Computed values

Calculations on adsorbed HCl on Ru(0001) with preadsorbed Cl at 6.9 atoms/nm² (in-plane cell area 1.02 nm²) with rev-vdW-DF2 (remark: this method missed its lab check on clean surfaces; an adsorbed state may be short-lived) yield a surface binding energy of the adsorbate, Eb (negative if bound) of -0.18 eV.

With ωB97M-V/SMD//B3LYP-D4 with 12 explicit outer waters, we obtain for the aqueous equilibrium [Cr(H2O)6]³⁺ + C3H3N2⁻ ⇌ [Cr(C3H4N2)(OH)(H2O)4]²⁺ + H2O (ligand, in any protonation state: imidazole) (remark: this method missed its lab check; the method's mean absolute error on like measurements is 1.8 log units) a base-10 logarithm of the binding constant K at 25 °C of 17.0 and a standard free energy of reaction (ΔG°_r, 25 °C) of -96.8 kJ/mol.

With r²SCAN-D4//ωB97X-D3(BJ), we obtain for the gas-phase dissociative ionization e⁻ + TiEt → Ti⁺ + C2H5 + 2 e⁻ (remark: not checked against measurements) a 0 K thermochemical threshold energy of 8.62 eV.

With LAK on r²SCAN geometries, we obtain for an In atom (bonded to 5 O; 2.21 Å from the defect) at an O vacancy (charge +2; the missing O was bonded to 3 In; nearest metals In at 2.1 Å, In at 2.2 Å, In at 2.2 Å, Zn at 3.0 Å and In at 3.2 Å) in amorphous InGaZnO4 (remark: such values missed their lab check, which had only other elements; a learned potential made the glass) a ¹¹⁵In C_Q of -233 MHz.

With HSE06 (partly with r²SCAN force constants) + T-matrix and Boltzmann transport, we obtain for Si_Zn in ZnO (zinc monoxide) (direction-averaged, q = +2, n_def = 1e20 cm⁻³, carrier-phonon scattering not included) (remark: the same calculation in r2SCAN missed its lab check on dopants that give free carriers; the defect's scattering is probably a little low) a κL reduction at 300 K of 30 % and an increase in inverse thermal conductivity at 300 K of 7.9 m K/kW.

Calculations on the gas-phase EI fragmentation (CF3)2CHOH + e⁻ → [CF3CHCF3]⁺ (rearrangement ion) + OH + 2e⁻ (parent molecule: hexafluoroisopropanol) with PBE0-D3(BJ)//ωB97X-D3(BJ) yield a 0 K thermochemical threshold energy of 13.26 eV.

With r²SCAN, we obtain for an O atom (of a hydroxyl; neighbours Zn at 2.02 Å (which has 4 O), Zn at 2.27 Å (5 O), In at 2.30 Å (6 O); H at 0.972 Å; 0.97 Å from the defect) at interstitial H (charge -1; as a hydroxyl; nearest metals Zn at 2.5 Å, In at 2.5 Å, Zn at 2.6 Å, Zn at 2.6 Å and In at 2.7 Å) in amorphous In-Ga-Zn oxide (In:Ga:Zn = 1:1:4) (remark: not checked against measurements; a learned potential made the glass; it may ionize in a larger cell; metals trap two of the electrons, and in HSE06 such forms are almost never as stable as charge +1; includes a lasting rearrangement of the glass; without the cell's charged background, about 0.2 eV higher per unit of positive charge; with the core hole its sign may differ) an initial-state O 1s core-level shift (CLS) from the mean O binding energy in the defect-free film of 0.39 eV and an O 1s binding energy shift in the initial-state approximation, relative to the same atom without the defect of 0.68 eV.

With r²SCAN+rVV10, we obtain for Sm-doped, O-deficient tetragonal ZrO2 (P42/nmc) with Sm on 6.25% of cation sites and compensating vacancies on 1.56% of O sites (cell and ions relaxed to zero stress, single Zr30Sm2O63 SQS cell) (remark: not checked against measurements) a Hill-averaged bulk modulus of 193 GPa and a G_VRH of 75 GPa.

Calculations on an added Y atom (bonded to 7 O at 2.20 to 2.71 Å; 3.6 Å into the amorphous Al2O3 from the electrode's outer plane) at Y on Al's site (3.6 Å into the amorphous Al2O3 from the electrode's outer plane) in a stack of sandwich of non-crystalline Al2O3 between TiN(001) slabs (oxygen content raised by 5.2 atoms per nm²) with r²SCAN ΔSCF (remark: atoms' shifts narrowly missed their lab check; one small model of the interface; the stack has a lower, rebuilt form; includes a wider rearrangement of the stack; atoms move off their sites; the oxide's binding energies are probably too high) yield a ΔBE (Y 3d, Fermi-referenced solid minus vacuum-referenced YF3 gas) of -7.74 eV.

Calculations on a pair of neutral Ir and Pb atoms in vacuum (lowest electronic state found, relative to the separated-atom limit) with scalar-relativistic Hartree-Fock (remark: not checked against measurements) yield an E_int at R = 1 Å of 379.9 eV and an E_int at R = 1.1 Å of 244.9 eV.

Calculations on gaseous CH3NCO with PBE0-D3(BJ) yield a dipole moment μ of 2.94 D, a highest occupied molecular orbital energy of -8.12 eV, a theoretical HOMO–LUMO separation of 7.72 eV, a vibrational energy at 0 K of 133.6 kJ/mol and a S⦵ at 298 K of 286 J/(mol K).

With r²SCAN molecular dynamics, we obtain for the recoil ejection of TiF from the surface of TiN (100) (bare starting surface, added fluorine coverage 5.6 nm⁻²) (outward momentum normal to the surface imparted to the entire TiF moiety, attached via 5 Ti–N bonds with its Ti lying 1.79 Å beneath the topmost atom, 0.71 nm² simulation cell, 0 K) (remark: not checked against measurements) an estimated final outward KE of escaped TiF following a recoil of 8.993 eV of 0.74 eV and an estimated final outward KE of escaped TiF following a recoil of 11.78 eV of 3.52 eV.

Calculations on MoCl5 adsorbed on a full inhibitor layer of HCOOH (bound by HCOOH + OH* → CHO2* + H2O; 4.1 per nm²) on amorphous SiO2 with 4.1×10¹⁴ OH/cm² (1.45 nm² periodic slab, gas held at 10 Pa) with transition-state theory on r²SCAN+rVV10 (remark: not checked against measurements; one patch of a glass that a learned potential made; the slab has a lower form; with estimated vibrations) yield a log10(θ) at adsorption-desorption equilibrium for the intact molecule, 400 °C, reactions ignored of -6.8.

With r²SCAN, we obtain for an H atom (neighbours In at 1.85 Å (which has 4 O), In at 2.13 Å (5 O); nearest O at 2.52 and 2.56 Å) at an O vacancy holding two H (charge 0; as two H on metals; the missing O was bonded to 1 In, 1 Ga and 1 Zn; nearest metals Zn at 1.9 Å, Ga at 1.9 Å, In at 2.3 Å, Zn at 3.4 Å and Zn at 3.5 Å) in non-crystalline In–Ga–Zn oxide with [In]:[Ga]:[Zn] = 5:1:6 (remark: such values missed their lab check, which had only other elements; a learned potential made the glass) a ²H quadrupole coupling constant C_Q of 0.053 MHz and an asymmetry parameter η of the electric field gradient tensor of 0.16.

Calculations on nitrogen vacancy (V_N) in the vicinity of the Si3N4/Si(111) interface (layer: amorphous Si3N4, distance from interface 2: 1.2 Å, bonded atoms: 3 Si) with HISS (remark: one site in one model; the same calculation in HSE06 missed its lab check) yield an effective correlation energy U_eff at charge state 0 of 0.56 eV.

With r²SCAN+rVV10, we obtain for wurtzite-structure GaN with 16.7% of its cation sites occupied by Gd ((0001) epitaxial film, -3% biaxial strain, alloy modeled by one Ga40Gd8N48 SQS) an average Z*_Born(Ga) for directions perpendicular to c of 2.64 e, a mean BEC of Ga along c of 2.79 e, an average Z*_Born(Gd) for directions perpendicular to c of 3.29 e, a mean BEC of Gd along c of 3.44 e, an average Z*_Born(N) for directions perpendicular to c of -2.75 e and a mean BEC of N along c of -2.90 e.